First-principles data

[r2SCAN+rVV10] (100) ScF3 at the fivefold site, reaction Sc* + 3 F* + Al(CH3)3(g) → Sc vacancy + ScF2(CH3)(g) + AlF(CH3)2(g) at a top Sc atom (originally bonded to 5 F), 1.62 nm² supercell (remark: this method missed its lab check on which materials etch; the vacancy's form may be peculiar to r2SCAN+rVV10): overall reaction energy per atom removed = 5.90 eV
[r2SCAN+rVV10] one Ru atom on a free-standing trigonal-prismatic (1H) WS2 monolayer with two adjacent S top-bottom pairs missing, as-landed position, N_sheet = 77 with PBC: highest filled level relative to the vacuum (on the atom's side) = -5.20 eV, lowest empty level relative to the vacuum (on the atom's side) = -4.66 eV
[DFT (PBEsol)] Mo_4 cluster on the clean ZrN(100) surface, most favorable adsorption geometry found, cluster unreacted with the surface (remark: the same calculation in r2SCAN+rVV10 missed its lab check): binding energy per atom against isolated adatoms (positive if bound) = 1.65 eV, energy to detach one atom as an isolated adatom = 3.03 eV, energy per atom relative to the bulk metal = 1.85 eV, binding energy per atom against free atoms (positive if bound) = 5.27 eV, energy to split into adsorbed clusters of 2 and 2 atoms = 2.70 eV
[r2SCAN on HSE06 geometries] c-BN, interstitial B, charge 0, spin 1/2, about C2v symmetry, nucleus: B with 4 N at 1.43 to 1.60 Å, 1.43 Å from the atom with the most spin, mean of 2 alike: quadrupole coupling eQVzz/h of ¹¹B = 0.73 MHz, net spin on the atom (in its Voronoi cell) = -0.006 electrons
[rev-vdW-DF2] cyclo-[CH2CH2CH2CHCHCH] on Al-terminated RuAl(100): net Bader charge on the adsorbate = -0.91 e, work function change on adsorption (one adsorbate per 1.07 nm²) = -0.21 eV, highest harmonic wavenumber of the adsorbate = 3042 cm-1
[DFT (PBEsol)] Al:HfO2 in the antipolar Pbca phase, 6.25 cation% Al, with compensating V_O on 1.56% of O sites, on a (001) polar-phase template at +3% epitaxial strain, in its own energetically favored orientation, one Hf30Al2O63 quasirandom configuration (remark: not checked against measurements): shortest edge of the pseudocubic cell = 4.862 Å, middle edge of the pseudocubic cell = 5.148 Å, longest edge of the pseudocubic cell = 5.375 Å
[DFT (PBEsol)] tungsten segregated at the Ru(0001)∥TiN(001) coincidence interface, solute coverage 1 atom per 1.01 nm², 16:11 coincidence cell, 4.3° rotation, TiN strained 3.1% and -0.2% (remark: the same calculation in r2SCAN missed its lab check; an idealized interface, with no sites tried inside the TiN): Rice-Wang change in the work of separation per solute atom (negative if embrittling) (solute on the Ru fracture surface) = -0.04 eV
[detailed balance with unit sticking on optB88-vdW//rev-vdW-DF2] SiF2 adsorbed on the (110) facet of Mo5Si3 with Si as the terminating layer (remark: the same calculation in rev-vdW-DF2 missed its lab check on binding energies): log10 of the desorption rate constant in s⁻¹ (200 °C) = -5.8, log10 of the desorption rate constant in s⁻¹ (300 °C) = -1.9, log10 of the desorption rate constant in s⁻¹ (400 °C) = 0.8
[PBE0-D3(BJ)//ωB97X-D3(BJ)] product complex of the gas-phase ligand exchange Rh(C2H4)2Cp + AlH3 → RhH(C2H4)2 + AlH2Cp, spin-zero state (remark: not checked against measurements): enthalpy at 298 K relative to the separated reactants = -83.4 kJ/mol
[r2SCAN on r2SCAN+rVV10 geometries] hydroxylated α-Al2O3(0001), with 15.3 bridging OH per nm², adsorbed product of the step O-H* + SiCl4 → O-SiCl3* + HCl, coverage 0.73 per nm² (remark: the product may have lower forms): shift of the vacuum level by the adsorbate (relative to the adsorbate-free surface) = 0.67 eV
[r2SCAN meta-GGA] Ag (space group Fm-3m), pair of substitutional In and Pd atoms on the Ag sublattice, cell with 108 lattice sites, actual separation 4.12 Å, nominal site separation 4.11 Å, 4 mutual host neighbours: change in the relaxation volume on pairing = 0.5 Å³, largest displacement of a host atom = 0.04 Å, Bader charge of In = 0.47 e, shortest In-Ag distance = 2.92 Å, displacement of In off the lattice site = 0.00 Å, Bader charge of Pd = -0.24 e
[PBE0-D3(BJ)//ωB97X-D3(BJ)] gas-phase dissociative electron attachment e⁻ + Pd(hfac) → Pd⁻ + hfac, hfac: hexafluoroacetylacetonato (remark: not checked against measurements): thermochemical threshold energy at 0 K = 2.45 eV
[vdW-DF2] CF2 adsorbed on Ir(111)-(2×2)-O with 0.25 ML O in fcc hollows, molecular adsorbate, areal density 0.98 nm⁻² (remark: at best metastable, as a reacted form is lower in r2SCAN+rVV10): shortest bond from adsorbate C to surface Ir = 1.90 Å
[r2SCAN+rVV10] bare Co(0001), butanal adsorbed, 0.84 nm² cell: molecular adsorption energy (negative if bound) = -1.34 eV
[ωB97M(2)//PBE0-D3(BJ)] the gas-phase reaction Mo(NtBu)2(NMe2)2 → Mo(NtBu)2H(NMe2) + MeN=CH2 (remark: not checked against measurements): reaction enthalpy at 298 K = 149.7 kJ/mol
[r2SCAN meta-GGA] Al3Nb (space group I4/mmm), vacant Al site, D0₂₂ phase (remark: this method missed its lab check on diffusion in compounds): migration barrier (in the basal plane) = 1.05 eV, activation energy of diffusion, formation plus migration (in the basal plane, stoichiometric crystal at 300 °C) = 3.13 eV, migration barrier counted from the lowest metastable state on its path (in the basal plane) = 0.59 eV, migration barrier (along c) = 1.33 eV, activation energy of diffusion, formation plus migration (along c, stoichiometric crystal at 300 °C) = 3.41 eV
[transition-state theory on rev-vdW-DF2//r2SCAN+rVV10] OH/NH-covered β-Si3N4(0001), with 6.0 OH nm⁻² and 6.0 NH nm⁻², tricarbonyl(1,3-cyclohexadiene)ruthenium adsorbed, surface cell area 1.50 nm² (remark: not checked against measurements; the slab has a lower form): log10 of the rate constant of molecular desorption in s⁻¹ (150 °C) = 12.9
[DFT (PBEsol)] cobalt at the Σ9 (114)[1-10] symmetric tilt grain boundary in fcc copper, solute coverage of one atom per 1.08 nm² (remark: only its sign in r2SCAN was checked against measurements): Rice-Wang change in the work of separation per solute atom (negative if embrittling) (solute at its most stable site on either fracture surface) = 0.22 eV
[HSE06-D3//r2SCAN+rVV10] C2H2 on α-cristobalite SiO2(101) with 4.9 single silanols per nm², molecular adsorbate, areal density 0.61 nm⁻² (remark: the same calculation in r2SCAN+rVV10 missed its lab check; at best metastable, as a reacted form is lower in r2SCAN+rVV10): adsorption energy (negative if bound) = -0.38 eV
[RPBE on r2SCAN geometries] Ru (space group P63/mmc), Ru vacancy at the top of the slip by 1/3[-12-10] on (10-10) (remark: not checked against measurements): segregation energy (on the site nearest the fault plane, negative if bound) = -0.367 eV, segregation energy (on the lowest site near the fault, negative if bound) = -0.527 eV
[RPBE//rev-vdW-DF2] reaction Rh(EtCp)* + O* → Rh* + cyclo[C(CH2CH3)(O)CHCHCHCH]* on Rh(211) (remark: this method puts whole depositions too far uphill): reaction energy (each species adsorbed separately) = 1.20 eV
[r2SCAN+rVV10] Sn on Se's site in free-standing monolayer InSe (remark: such values missed their lab check): transition level above valence band (0/-1) = 1.71 eV, transition level below conduction band (0/-1) = 0.36 eV, transition level relative to the vacuum level (0/-1) = -4.56 eV, transition level above valence band (-1/-2) = 2.21 eV, transition level below conduction band (-1/-2) = -0.14 eV, transition level relative to the vacuum level (-1/-2) = -4.06 eV
[HSE06 on r2SCAN geometries] amorphous In-Ga-Zn oxide (In:Ga:Zn = 1:1:2), Ga atom (bonded to 4 O at 1.82 to 1.91 Å), defect-free, quenched sample 4 (remark: such values missed their lab check; a learned potential made the glass): quadrupole coupling C_Q of ⁷¹Ga = 19.9 MHz
[HSE06 hybrid DFT] missing O atom near the interface of amorphous HfO2 with amorphous In3GaZn2O8, a-In3GaZn2O8 side, 3.9 Å from interface 2, site with 4 In nearest neighbors (remark: one site in one model): net spin moment (charge state 0) = 0.00 μB, shortest distance across the vacancy, In-In (charge state 0) = 2.98 Å